First-principles data

When Pb substituting for Ga in Fr2AgGaF6 in Fm-3m (1 in 4) is calculated with r²SCAN, the a-axis length is 9.027 Å, the average distance from the impurity site to the 6 nearest atoms is 2.335 Å and the relative change in volume per atom is 4.298 %.
We ran r²SCAN on the (11$\bar{2}$0) SeTeY$_2$ surface in P6$_3$/mmc (slab thickness = 8.2 Å) and found that its workfunction is 2.99 eV.
When Mg2HfZr3In2 in Fmmm is calculated with GGA-PBEsol, the DOS within ~0.4 eV of E$_F$ is 0.817 states/eV per atom, the shear modulus (VRH average) is 42.86 GPa, the VRH-averaged elastic modulus E is 110.9 GPa, the energy of mixing ΔE$_{mix}$ (reference states: MgZr$_2$In and MgHf$_2$In, both in space group P4/mmm) is -0.957 meV/atom, the Poisson's ratio ν$_H$ in the Hill approximation is 0.294 and the isotropic aggregate V$_P$ is 4.511 km s⁻¹.
When the (100) surface of NbAuAl in I4mm (8.9 Å film) is calculated with r²SCAN, the DOS within ~0.2 eV of E$_F$ is 0.545 states/eV per atom.
We ran GGA-PBEsol on a neutral Zr vacancy (14-fold site) in Zr5AgIn3 in P63/mcm (36-atom cell, from the pure elements) and found that its defect formation enthalpy ΔH$_f$ is 2.64 eV.
When Au$_2$InZn$_2$ in I4/mmm is calculated with r²SCAN+D3(BJ)+SOC (remark: doubtful: it includes the strain energy of another functional's geometry), the ΔE$_f$ is -0.18 eV per atom.
We ran optB86b-vdW on Pd5InSe in P4/mmm and found that its DOS within ~0.4 eV of E$_F$ is 0.434 states/eV per atom.
We ran r²SCAN on chlorine replacing carbon in CInNi$_3$ in R$\bar{3}$m (1 out of 7) and found that its a-axis length is 5.509 Å, its c lattice constant is 6.755 Å, its average distance from the impurity site to the 6 nearest atoms is 2.232 Å and its relative change in volume per atom is 4.811 %.
When the (100) surface of Bi2Se2Te in Immm (10.6 Å film) is calculated with HSE, the VBM depth below vacuum is 5.31 eV.
When magnesium replacing lithium (site 2 of 2) in hexagonal LiO in P6$_3$/mmc (1 out of 16) is calculated with HSE, the calculated ε(lowest unoccupied) − ε(highest occupied) is 0.281 eV, the total magnetic moment per cell is 1 Bohr magnetons and the highest spin moment of any atom is 0.137 Bohr magnetons.
When the (100) BaBiSbZn surface in I4/mmm (slab thickness = 6.8 Å) is calculated with GGA-PBEsol, the average distance from each atom to its closest neighbor is 2.983 Å, the slab thickness d between the centres of the outermost atoms is 4.850 Å and the shortest interatomic distance d$_{min}$ is 2.628 Å.
When Ta2Nb2Pt5 in Immm is calculated with vdW-DF3-opt1 (remark: doubtful: it includes the strain energy of another functional's geometry), the energy of mixing ΔE$_{mix}$ (reference states: Ta$_4$Pt$_5$ and Nb$_4$Pt$_5$, both in space group I4/mmm) is -1.929 meV/atom.
When silicon replacing germanium in Al$_2$AuBaGe in I4mm (1 out of 5) is calculated with GGA-PBEsol, the DOS within ~0.4 eV of E$_F$ is 0.333 states/eV per atom.
When the (010) BeK$_2$O$_2$ surface in P2$_1$/c (slab thickness = 5.7 Å) is calculated with HSEsol, the calculated band gap is 2.93 eV.
When the (010) CoFe$_2$Ni$_3$ surface in Cmmm (slab thickness = 5.2 Å) is calculated with MACE-MPA-0 (machine-learned potential), the specific surface energy is 2.40 J/m^2.
When Mg$_3$Y in Pm$\bar{3}$m is calculated with r²SCAN (remark: doubtful), the DOS within ~0.4 eV of E$_F$ is 0.717 states/eV per atom.